Relaxed structures from a DFT study of an ordered monolayer of the carboxylic acid C8H8O2 (R-COOH → RCOO* + ½ H2, R = benzyl) on bare W(110)

They can include metastable forms, forms that only their symmetry keeps from distorting, and reference structures, such as a clean host or a free molecule. Many lattices were held, and may come from another functional. Learned potentials proposed many of the starting structures, and made any amorphous part.

A slab (16 C, 14 H, 4 O and 24 W atoms), relaxed in rev-vdW-DF2 with the first 12 atoms held:
58
Lattice="0 7.7436 0 -5.4756 0 0 0 0 36" pbc="T T F"
W -4.563 1.291 1
W -1.825 1.291 1
W -2.738 3.872 1
W 0 3.872 1
W -3.65 6.453 1
W -0.913 6.453 1
W -2.738 0 3.235
W 0 0 3.235
W -3.65 2.581 3.235
W -0.913 2.581 3.235
W -4.563 5.162 3.235
W -1.825 5.162 3.235
W -4.559 1.291 5.5
W -1.822 1.287 5.496
W -2.728 3.877 5.483
W -0.009 3.864 5.49
W -0.917 6.438 5.453
W -3.649 6.454 5.507
W -3.57 2.613 7.647
W -2.753 0.029 7.701
W -0.878 2.618 7.723
W -4.591 5.168 7.688
W -1.816 5.171 7.743
W -0.063 7.733 7.658
O -4.149 0.193 9.353
O -4.922 2.415 9.362
C -5.214 1.063 9.59
O -4.369 5.162 9.77
O -2.137 5.399 9.814
C -3.278 5.391 10.404
H -0.893 7.496 10.804
C -0.491 0.78 10.87
H -1.367 1.456 10.882
H -3.538 2.081 11.334
H -0.938 4.394 11.543
C -3.375 5.803 11.84
H -3.195 6.899 11.824
C -5.178 0.93 12.156
C -3.956 1.61 12.23
H -4.424 5.692 12.152
C -1.261 4.524 12.581
C -2.46 5.185 12.873
C -0.226 0.362 13.327
H -1.168 7.551 13.285
C -3.275 1.719 13.447
H -5.002 3.531 13.387
H -2.326 2.255 13.491
C -0.46 4.041 13.621
C -2.835 5.341 14.218
H -3.771 5.855 14.45
C -5.037 0.489 14.546
C -3.815 1.165 14.609
C -0.838 4.202 14.954
C -2.037 4.853 15.251
H -5.472 0.044 15.445
H -3.279 1.258 15.557
H -0.199 3.814 15.751
H -2.355 4.983 16.289

A slab (16 C, 14 H, 4 O and 24 W atoms), relaxed in rev-vdW-DF2 with the first 12 atoms held:
58
Lattice="-4.563 5.1624 0 -3.6504 -5.1624 0 0 0 36" pbc="T T F"
W -2.738 -3.872 1
W -6.388 -1.291 1
W -3.65 -1.291 1
W -0.913 -1.291 1
W -4.563 1.291 1
W -1.825 1.291 1
W -4.563 -2.581 3.235
W -1.825 -2.581 3.235
W -5.476 0 3.235
W -2.738 0 3.235
W 0 0 3.235
W -3.65 2.581 3.235
W -6.405 -1.278 5.483
W -3.664 -1.288 5.474
W -0.92 -1.292 5.486
W -7.292 1.278 5.485
W -4.54 1.278 5.487
W -1.827 1.288 5.501
W -4.537 -2.562 7.603
W -1.831 -2.551 7.597
W -3.654 -5.138 7.749
W -5.467 -0.001 7.699
W -3.657 2.589 7.718
W -2.72 -0.021 7.768
O -7.95 0.152 9.838
O -2.822 0.241 9.836
O -5.708 0.266 9.775
O -3.428 2.404 9.806
C -6.82 0.357 10.407
C -3.064 1.347 10.436
H -3.855 -1.072 11.58
H -2.741 -3.27 11.736
H -5.157 4.154 11.727
C -6.777 0.915 11.802
H -1.619 1.416 11.909
C -2.728 1.495 11.892
H -5.728 1.143 12.038
H -2.979 2.523 12.193
C -3.757 -0.758 12.625
C -4.763 4.334 12.732
C -7.379 0.097 12.925
C -3.257 0.517 12.921
H -4.463 -2.632 13.436
C -4.106 -1.627 13.663
H -6.116 2.952 13.666
C -5.295 3.649 13.824
C -6.893 0.305 14.224
C -3.158 0.906 14.267
H -6.053 0.984 14.38
H -2.796 1.909 14.507
C -3.975 -1.244 14.997
C -4.823 3.876 15.116
C -7.437 -0.374 15.313
C -3.51 0.036 15.297
H -4.241 -1.943 15.795
H -5.262 3.34 15.961
H -7.037 -0.197 16.315
H -3.412 0.361 16.337

A slab (16 C, 14 H, 4 O and 24 W atoms), relaxed in rev-vdW-DF2 with the first 12 atoms held:
58
Lattice="0 7.7436 0 -5.4756 0 0 0 0 36" pbc="T T F"
W -4.563 1.291 1
W -1.825 1.291 1
W -2.738 3.872 1
W 0 3.872 1
W -3.65 6.453 1
W -0.913 6.453 1
W -2.738 0 3.235
W 0 0 3.235
W -3.65 2.581 3.235
W -0.913 2.581 3.235
W -4.563 5.162 3.235
W -1.825 5.162 3.235
W -4.575 1.302 5.482
W -1.811 1.282 5.485
W -2.745 3.869 5.486
W -0.017 3.886 5.499
W -0.894 6.439 5.492
W -3.646 6.452 5.487
W -2.749 0.003 7.596
W -3.651 2.581 7.604
W -5.456 0.007 7.727
W -0.924 2.568 7.746
W -1.846 5.166 7.736
W -4.554 5.154 7.776
O -0.267 0.159 9.794
O -1.619 5.193 9.79
O -0.76 2.346 9.862
O -4.849 5.155 9.871
C -0.583 1.217 10.444
C -0.516 5.162 10.447
H -3.96 2.468 11.455
H -3.733 6.384 11.617
C -0.859 1.057 11.91
C -0.688 4.984 11.927
H -1.887 1.42 12.089
H -0.629 3.887 12.065
H -1.734 5.248 12.148
H -0.862 7.718 12.105
C -4.212 2.357 12.518
C -4.054 6.276 12.658
C -5.392 1.71 12.897
C -5.253 5.616 12.949
H -2.455 3.413 13.183
C -3.365 2.897 13.489
H -2.338 7.293 13.474
C -3.273 6.785 13.701
C -0.233 1.626 14.263
C -0.178 5.501 14.291
H -1.117 4.992 14.525
H -1.157 1.129 14.571
C -3.671 2.786 14.844
C -3.665 6.645 15.031
C -4.854 2.152 15.229
C -4.87 6.006 15.325
H -3 3.212 15.594
H -3.039 7.048 15.832
H -5.115 2.066 16.287
H -5.2 5.894 16.361

A slab (16 C, 14 H, 4 O and 28 W atoms), relaxed in rev-vdW-DF2 with the first 14 atoms held:
62
Lattice="0 7.7436 0 -6.3882 2.5812 0 0 0 36" pbc="T T F"
W -1.825 1.291 1
W -5.476 3.872 1
W -2.738 3.872 1
W 0 3.872 1
W -3.65 6.453 1
W -0.913 6.453 1
W -4.563 9.034 1
W 0 0 3.235
W -3.65 2.581 3.235
W -0.913 2.581 3.235
W -4.563 5.162 3.235
W -1.825 5.162 3.235
W -5.476 7.744 3.235
W -2.738 7.744 3.235
W -1.811 1.278 5.477
W -5.481 3.882 5.465
W -2.755 3.884 5.485
W -6.387 6.448 5.494
W -0.89 6.441 5.501
W -3.651 6.454 5.502
W -4.581 9.04 5.499
W -3.638 2.577 7.593
W -0.907 2.562 7.617
W -2.73 7.767 7.605
W -1.832 5.147 7.728
W -0.004 0.018 7.773
W -4.598 5.17 7.766
W -5.448 7.737 7.782
O -4.308 5.001 9.837
O -2.079 5.266 9.822
O -5.571 7.973 9.847
O -6.297 10.089 9.852
H -2.696 2.657 10.274
C -3.185 5.08 10.447
C -6.012 8.999 10.471
H -2.593 8.038 10.92
H -6.31 6.309 11.098
C -2.871 2.39 11.328
C -2.792 8.788 11.695
C -3.152 4.856 11.929
C -6.181 9.009 11.964
C -6.294 6.434 12.181
H -0.705 7.02 12.16
C -3.131 3.381 12.282
H -2.245 5.323 12.342
H -4.032 5.333 12.385
H -5.363 9.639 12.363
H -6.385 4.314 12.526
C -6.222 7.713 12.746
C -6.33 5.299 12.998
C -2.957 8.42 13.031
H -2.908 7.37 13.331
C -3.315 2.999 13.619
C -3.217 1.659 13.991
C -6.226 7.821 14.148
H -3.514 3.766 14.373
C -6.304 5.416 14.385
H -6.185 8.816 14.605
H -3.353 1.373 15.037
H -6.336 4.524 15.016
C -6.264 6.69 14.962
H -6.262 6.803 16.049

A slab (16 C, 14 H, 4 O and 28 W atoms), relaxed in rev-vdW-DF2 with the first 14 atoms held:
62
Lattice="-9.1259 2.5812 0 -0.9126 -5.1624 0 0 0 36" pbc="T T F"
W -2.738 -3.872 1
W -9.126 -1.291 1
W -6.388 -1.291 1
W -3.65 -1.291 1
W -0.913 -1.291 1
W -7.301 1.291 1
W -4.563 1.291 1
W -7.301 -2.581 3.235
W -4.563 -2.581 3.235
W -1.825 -2.581 3.235
W -8.213 0 3.235
W -5.476 0 3.235
W -2.738 0 3.235
W 0 0 3.235
W -2.741 -3.874 5.463
W -9.142 -1.279 5.478
W -6.4 -1.278 5.498
W -3.65 -1.288 5.505
W -0.914 -1.293 5.5
W -7.287 1.279 5.495
W -4.547 1.277 5.483
W -10.025 -2.557 7.602
W -7.301 -2.575 7.6
W -4.58 -2.603 7.609
W -1.817 -2.601 7.729
W -8.215 0.008 7.774
W -5.469 0 7.784
W -2.747 0.014 7.758
O -2.034 -2.411 9.793
O -2.474 -0.22 9.852
O -7.98 -0.028 9.864
O -5.742 0.101 9.857
C -2.232 -1.333 10.448
C -6.858 0.01 10.483
H -5.983 -2.358 10.63
H -1.357 -3.912 11.154
H -3.808 0.919 11.537
C -5.699 -2.34 11.691
C -2.251 -1.351 11.952
C -6.841 -0.079 11.982
C -1.109 -3.66 12.185
C -4.979 -3.421 12.207
H -3.322 -1.433 12.229
H -1.938 -0.352 12.292
H -7.88 -0.149 12.337
H -6.408 0.857 12.376
C -6.035 -1.249 12.502
H -8.346 2.2 12.54
C -1.474 -2.41 12.705
C -9.535 -1.998 12.972
C -4.599 -3.432 13.55
C -5.637 -1.265 13.847
H -4.033 -4.273 13.958
C -1.13 -2.122 14.036
C -9.193 -1.698 14.29
C -4.93 -2.349 14.37
H -1.403 -1.151 14.46
H -5.885 -0.413 14.488
C -9.559 -0.46 14.822
H -8.638 -2.421 14.894
H -4.622 -2.341 15.419
H -9.298 -0.203 15.851

A slab (16 C, 14 H, 4 O and 28 W atoms), relaxed in rev-vdW-DF2 with the first 14 atoms held:
62
Lattice="0 7.7436 0 -6.3882 2.5812 0 0 0 36" pbc="T T F"
W -1.825 1.291 1
W -5.476 3.872 1
W -2.738 3.872 1
W 0 3.872 1
W -3.65 6.453 1
W -0.913 6.453 1
W -4.563 9.034 1
W 0 0 3.235
W -3.65 2.581 3.235
W -0.913 2.581 3.235
W -4.563 5.162 3.235
W -1.825 5.162 3.235
W -5.476 7.744 3.235
W -2.738 7.744 3.235
W -1.81 1.272 5.486
W -5.491 3.891 5.485
W -2.72 3.862 5.488
W -0.016 3.873 5.5
W -3.651 6.453 5.482
W -0.896 6.452 5.498
W -4.58 9.043 5.488
W -3.649 2.58 7.583
W -4.574 5.17 7.617
W -2.726 7.739 7.619
W -1.863 5.177 7.731
W -5.438 7.726 7.738
W -0.005 0.019 7.774
W -0.904 2.563 7.785
O -1.852 4.991 9.812
O -5.497 7.911 9.822
O -6.089 10.076 9.841
O -1.189 2.846 9.855
C -1.576 3.913 10.45
C -5.756 8.997 10.45
H -3.214 8.742 10.67
H -5.794 5.214 11.429
H -1.104 8.08 11.649
C -3.195 8.443 11.725
C -1.88 3.891 11.92
C -5.642 9.02 11.949
H -2.786 3.254 12.008
H -2.18 4.91 12.213
C -1.985 8.045 12.285
H -5.754 10.064 12.28
H -0.109 5.88 12.367
C -6.053 5.288 12.489
C -4.356 8.47 12.499
C -0.852 3.334 12.883
H -4.285 4.241 13.136
C -5.206 4.732 13.452
C -1.922 7.655 13.625
C -4.293 8.075 13.841
H -0.969 7.365 14.074
C -1.15 3.423 14.252
C -3.083 7.666 14.401
H -5.204 8.072 14.447
H -2.072 3.922 14.568
C -5.521 4.798 14.809
C -0.302 2.869 15.21
H -3.046 7.358 15.449
H -4.855 4.352 15.551
H -0.559 2.938 16.269

A slab (16 C, 14 H, 4 O and 28 W atoms), relaxed in rev-vdW-DF2 with the first 14 atoms held:
62
Lattice="4.563 10.3248 0 -3.6504 2.5812 0 0 0 36" pbc="T T F"
W -1.825 1.291 1
W -2.738 3.872 1
W 0 3.872 1
W -0.913 6.453 1
W 1.825 6.453 1
W 0.913 9.034 1
W 3.65 9.034 1
W 0 0 3.235
W -0.913 2.581 3.235
W -1.825 5.162 3.235
W 0.913 5.162 3.235
W 0 7.744 3.235
W 2.738 7.744 3.235
W 1.825 10.325 3.235
W -1.818 1.298 5.505
W -2.74 3.87 5.509
W 0.009 3.866 5.465
W 1.817 6.446 5.511
W -0.908 6.457 5.515
W 0.908 9.035 5.458
W 3.647 9.035 5.458
W -1.845 5.173 7.609
W 2.762 7.749 7.605
W 1.821 10.289 7.598
W -0.889 2.584 7.766
W 0.905 5.141 7.776
W 0.012 7.785 7.776
W 4.536 10.299 7.76
O 0.157 7.564 9.84
O 1.172 12.712 9.803
O -1.161 2.596 9.876
O 0.677 5.384 9.874
H 2.131 10.207 10.391
C -2.29 2.422 10.459
C 0.363 6.467 10.477
H 2.699 7.919 11.096
C 2.383 10.023 11.445
H 0.098 3.791 11.525
C 2.684 8.72 11.844
C -2.363 2.195 11.944
C 0.111 6.532 11.959
H -0.992 6.622 12.032
H -3.367 2.497 12.279
H 0.489 7.505 12.31
H -1.631 2.844 12.445
C 2.453 11.083 12.353
C 0.436 4.068 12.527
C 0.56 5.421 12.868
H 0.662 2.022 13.167
C 3.012 8.45 13.172
C 0.767 3.071 13.451
H 3.28 7.435 13.475
C 2.771 10.802 13.692
C 3.035 9.494 14.102
C 1.028 5.746 14.15
H -1.74 1.299 14.414
H 1.104 6.798 14.438
C 1.241 3.405 14.719
C 1.372 4.751 15.066
H 3.294 9.292 15.145
H -2.128 5.202 15.426
H 1.745 5.029 16.055

A slab (8 C, 7 H, 2 O and 16 W atoms), relaxed in rev-vdW-DF2 with the first 8 atoms held:
33
Lattice="3.6504 5.1624 0 -3.6504 2.5812 0 0 0 36" pbc="T T F"
W -1.825 1.291 1
W 0.913 1.291 1
W 0 3.872 1
W 2.738 3.872 1
W 0 0 3.235
W -0.913 2.581 3.235
W 1.825 2.581 3.235
W 0.913 5.162 3.235
W 0.916 1.301 5.519
W -0.005 3.86 5.519
W -0.906 6.452 5.464
W 1.819 6.454 5.463
W 0.914 5.184 7.611
W -0.001 7.722 7.615
W -0.947 2.551 7.782
W -1.792 5.191 7.776
O 1.577 2.696 9.844
O -0.656 2.506 9.861
C 0.463 2.641 10.473
H 1.014 5.126 10.523
H -2.838 2.283 11.297
C 0.689 5.313 11.554
C 0.471 2.795 11.967
C 0.583 6.635 11.995
H -0.387 2.237 12.378
H 1.403 2.351 12.358
C 0.383 4.248 12.408
C 0.192 6.907 13.307
H 0.096 0.196 13.653
C -0.013 4.531 13.724
C -0.1 5.85 14.174
H -0.262 3.706 14.399
H -0.415 6.055 15.2

A slab (8 C, 7 H, 2 O and 16 W atoms), relaxed in rev-vdW-DF2 with the first 8 atoms held:
33
Lattice="-5.4756 0 0 -0.9126 -5.1624 0 0 0 36" pbc="T T F"
W -5.476 -3.872 1
W -2.738 -3.872 1
W -3.65 -1.291 1
W -0.913 -1.291 1
W -4.563 -2.581 3.235
W -1.825 -2.581 3.235
W -2.738 0 3.235
W 0 0 3.235
W -5.488 -3.863 5.496
W -2.725 -3.88 5.495
W -3.651 -1.291 5.49
W -0.911 -1.289 5.471
W -4.552 -2.58 7.615
W -2.758 -0.005 7.609
W -1.832 -2.574 7.766
W -5.467 -0.013 7.772
O -1.164 -4.971 9.843
O -1.668 -2.788 9.844
H -3.739 -5.088 10.542
C -1.472 -3.893 10.465
H -4.545 -1.458 11.397
C -2.788 -0.227 11.597
C -1.629 -3.931 11.959
C -3.768 -1.099 12.08
H -1.874 -2.914 12.301
C -2.685 -4.912 12.436
H -6.129 -4.208 12.397
C -3.758 -1.494 13.418
H -4.525 -2.176 13.796
C -1.763 -0.166 13.776
C -2.751 -1.023 14.267
H -1.882 -4.974 14.441
H -2.726 -1.335 15.314

A slab (8 C, 7 H, 2 O and 16 W atoms), relaxed in rev-vdW-DF2 with the first 8 atoms held:
33
Lattice="-5.4756 0 0 -0.9126 -5.1624 0 0 0 36" pbc="T T F"
W -5.476 -3.872 1
W -2.738 -3.872 1
W -3.65 -1.291 1
W -0.913 -1.291 1
W -4.563 -2.581 3.235
W -1.825 -2.581 3.235
W -2.738 0 3.235
W 0 0 3.235
W -5.454 -3.877 5.482
W -2.72 -3.885 5.497
W -3.671 -1.277 5.486
W -0.926 -1.275 5.499
W -4.567 -2.593 7.619
W -1.826 -2.6 7.592
W -3.684 -5.152 7.767
W -5.453 -0.012 7.791
O -2.481 -0.231 9.823
O -0.246 -0.096 9.875
H -2.896 -2.543 10.518
C -1.372 -0.299 10.457
H -4.77 -3.892 11.369
C -3.206 -2.416 11.562
C -1.375 -0.663 11.918
C -4.275 -3.181 12.039
H -0.427 -1.192 12.116
C -2.557 -1.485 12.388
H -2.237 -4.884 12.496
C -4.699 -3.043 13.363
H -5.537 -3.638 13.736
C -2.999 -1.353 13.712
C -4.056 -2.128 14.2
H -2.513 -0.625 14.368
H -4.385 -2.005 15.235
